Simulation summary

According to r2SCAN meta-GGA, Ti4Nb2CdB10S2 [P-6m2] has a net spin moment of 0.00 μB per atom.

At the r2SCAN meta-GGA level, monoclinic Lu5Y6AgO18 [Cm] shows a net spin moment of 0.00 μB per atom.

According to HSE06+D3, CaIn2Se4 [Fddd] has a net spin moment of 0.00 μB per atom.

At the r2SCAN meta-GGA level, cubic Laves phase ZrMo2 shows a net spin moment of 0.00 μB per atom.

At the r2SCAN meta-GGA level, CoAu7Bi4Sb12 [R-3] (remark: the magnetic order is undecided) shows a net spin moment of 0.00 μB per atom.

At the r2SCAN meta-GGA level, cubic FeNi3Si8 [Pm-3m] shows a net spin moment of 0.00 μB per atom.

At the r2SCAN+rVV10 level, tetragonal Ni12Ge3Te2 [I4mm] shows a net spin moment of 0.00 μB per atom.

According to r2SCAN meta-GGA, Co7IrPt24 [Pm-3m] has a net spin moment of 0.68 μB per atom.

According to r2SCAN meta-GGA, tetragonal Ba2SrGe2O7 [I4/mmm] has a net spin moment of 0.00 μB per atom.

According to r2SCAN meta-GGA, rhombohedral Eu2Pd3Ag14 [R-3m] (remark: the magnetic order is undecided) has a net spin moment of 0.75 μB per atom.

At the r2SCANh level, tetragonal BaHfN2 [P4/nmm] shows a net spin moment of 0.00 μB per atom.

According to r2SCAN meta-GGA, orthorhombic ZnInAl4As5Te [Pmc2_1] has a net spin moment of 0.00 μB per atom.

According to r2SCAN+rVV10, monoclinic Bi4NbO7Cl3 [Pc] has a net spin moment of 0.00 μB per atom.

According to r2SCAN meta-GGA, monoclinic Li2PbO3 [C2/c] has a net spin moment of 0.00 μB per atom.

At the r2SCAN+rVV10 level, triclinic PbSn3Nb4O12F4 [P-1] shows a net spin moment of 0.00 μB per atom.

According to r2SCAN+rVV10, orthorhombic Cs2NaTaTe4 [Fddd] has a net spin moment of 0.00 μB per atom.

According to r2SCAN meta-GGA, orthorhombic Na2La2Ag(BO3)3 [Ima2] has a net spin moment of 0.00 μB per atom.

According to r2SCAN meta-GGA, Fe3Ru [Fm-3m] has a net spin moment of 2.32 μB per atom.

At the r2SCAN meta-GGA level, trigonal BiVO4 [P3_221] shows a net spin moment of 0.00 μB per atom.

At the r2SCAN meta-GGA level, monoclinic Th2As3S [P2_1/m] shows a net spin moment of 0.00 μB per atom.

According to r2SCAN meta-GGA, tetragonal CuMg2AlTe4 [I-4] has a net spin moment of 0.00 μB per atom.

According to r2SCAN meta-GGA, orthorhombic BaCaGe [Pnma] has a net spin moment of 0.00 μB per atom.

At the r2SCAN meta-GGA level, triclinic Bi2Si4O11 [P1] shows a net spin moment of 0.00 μB per atom.

According to r2SCAN+rVV10, orthorhombic Na2SeO4 [Fddd] has a net spin moment of 0.00 μB per atom.

At the HSE06 hybrid DFT level, Mg2Mn3O8 [P4332] (remark: the magnetic order is undecided) shows a net spin moment of 0.23 μB per atom.

According to r2SCAN+rVV10, orthorhombic Co2ZnGa4Ge [Cmm2] has a net spin moment of 0.00 μB per atom.

At the r2SCAN+U level, monoclinic Y7Ni8AlF40 [P2] shows a net spin moment of 0.00 μB per atom.

At the r2SCAN meta-GGA level, Ba2Al9 [R-3c] shows a net spin moment of 0.00 μB per atom.

At the r2SCAN meta-GGA level, rhombohedral K8Gd8O13N3H3 [R-3m] (remark: the magnetic order is undecided) shows a net spin moment of 0.20 μB per atom.

At the r2SCAN meta-GGA level, triclinic Ag3S2O7 [P-1] shows a net spin moment of 0.00 μB per atom.

According to r2SCAN meta-GGA, tetragonal BaPdSe [I4/mmm] has a net spin moment of 0.00 μB per atom.

According to r2SCAN meta-GGA, monoclinic Y2Sn(CN2)4 [P2_1/m] has a net spin moment of 0.00 μB per atom.